Calculated properties

Compound & Symmetry & Theory & Result \\
\hline
orthorhombic As4CdP8PbSb2 & Pnma, No. 62 & DFT-HSE06 & calculated bandgap 1.0 eV \\
Cu/Ir(111) under +2% strain at 0 °C & - & RPBE energies in a Boltzmann average over cells with 0 to 3 CO & surface coverage of adsorbed CO 0.25 ML \\